Calculated properties

formula; symmetry; case; theory; remark; result; expt.
EuKO₃Pd; C2/m; -; N12; -; largest single-site spin moment (m_max) 6.193 μB; -
Fe₂SnU₂ (100); P4/mbm; 7.2 Å thick film; DFT-PBEsol; doubtful; largest single-site spin moment (m_max) 1.231 μB; -
Cl₄FIn₂V; P4/mmm; -; DFT-HSE06; -; largest single-site spin moment (m_max) 1.961 μB; -
Nd2O2S; P-3m1; -; r2SCAN-L; -; largest single-site spin moment (m_max) 2.776 μB; -
AgAl₃Ti₂; R-3m; -; DFT-PBEsol; doubtful; largest single-site spin moment (m_max) 0.063 μB; -
Cs₂ErF₆Na; I4/mmm; -; DFT-PBEsol; not the ground state; largest single-site spin moment (m_max) 2.886 μB; -
O₃VZn (001); P-1; 19.9 Å thick film; MS1; -; largest single-site spin moment (m_max) 1.007 μB; -
Ag₂MnS₄Sn; I-4; -; optPBE-vdW; -; largest single-site spin moment (m_max) 4.146 μB; -
NiWO4; P21/c; (010) surface, 9.3 Å film; DFT-r2SCAN; -; largest single-site spin moment (m_max) 1.670 μB; -
Br₃InMn; Pnma; -; DFT (LDA); -; largest single-site spin moment (m_max) 4.767 μB; -
O₇Ti₂V₂ (010); P-1; 10.0 Å thick film; HSEsol; -; largest single-site spin moment (m_max) 1.851 μB; -
Ag₃Cl₁₇IK₃Os₃; P1; -; DFT-PBEsol; -; largest single-site spin moment (m_max) 1.130 μB; -
CdO₃V; Pnma; -; r2SCAN+D3(BJ); -; largest single-site spin moment (m_max) 0.784 μB; -
Rb2MnI6; Fm-3m; (111) surface, 6.4 Å film; mTASK; -; largest single-site spin moment (m_max) 4.019 μB; -
CsCrVCl6; P312; -; WC; -; largest single-site spin moment (m_max) 3.071 μB; -
plutonium(III) bromide; P6₃/m; -; BEEF-vdW; -; largest single-site spin moment (m_max) 5.073 μB; -
AlCrLa₃S₇; P6₃; -; DFT-r2SCAN; -; largest single-site spin moment (m_max) 3.550 μB; -
Fe2GeO5; Cmcm; (001) surface, 14.2 Å film; DFT-r2SCAN; -; "largest single-site spin moment (m_max) 4.001 μB; density of states within about 0.2 eV of the Fermi energy 0.200 states/eV per atom; spin polarisation near the Fermi level -80.32 %"; -
nickel phosphorus triselenide; R-3; two-dimensional crystal, 1L; TM; not the ground state; largest single-site spin moment (m_max) 1.301 μB; -
In2PAs; Pmm2; neutral In vacancy (site 3 of 5), 32-atom cell; N12; -; largest single-site spin moment (m_max) 0.182 μB; -
AlMn₂O₆; -; thin film exposing the (10-10) face, thickness: approx. 8 Å, indexing: ordered cell; DFT-HSE06; -; largest single-site spin moment (m_max) 2.621 μB; -
CrF₆Tl₂ (11-20); P-3m1; 8.7 Å thick film; DFT-HSE06; -; largest single-site spin moment (m_max) 1.756 μB; -
manganous fluoride; Pbcn; -; BEEF-vdW; -; largest single-site spin moment (m_max) 4.566 μB; MnF2 (rutile, P42/mnm): ordered moment 5 μB (for Mn)
Ba₄IrO₆; R-3c; -; EV93; -; largest single-site spin moment (m_max) 0.598 μB; -
burnt lime; -; silicon incorporated on the oxygen sublattice, 1/16 substitution; DFT-r2SCAN; doubtful; largest single-site spin moment (m_max) 0.894 μB; -
K2H6CoP2O8; C2/m; -; r2SCAN+rVV10; -; largest single-site spin moment (m_max) 2.662 μB; -
Cl₅FTl₂V; I4mm; -; SCAN+rVV10; -; largest single-site spin moment (m_max) 0.999 μB; -
SnTiZr (100); I4/mmm; 5.9 Å thick film; DFT-HSE06; doubtful; largest single-site spin moment (m_max) 1.671 μB; -
Fe₂MoS₈W₅; P1; -; DFT-HSE06; doubtful: the cells may be in different spin or electronic states, so their differences needn't come from the stated change; largest single-site spin moment (m_max) 3.559 μB; -
EuMoO4Cl; C2/m; -; DFT-r2SCAN; -; largest single-site spin moment (m_max) 6.077 μB; -
O₈Ti₃V; C222; -; HLE17; -; largest single-site spin moment (m_max) 1.015 μB; -
double perovskite IrMgO₆Sm₂; -; -; DFT-PBEsol; doubtful; largest single-site spin moment (m_max) 5.017 μB; -